Mn3Fe2IrSi6 in C2/m
functional: r²SCAN
average distance from the Fe site to its 14 nearest neighbors: 2.563 Å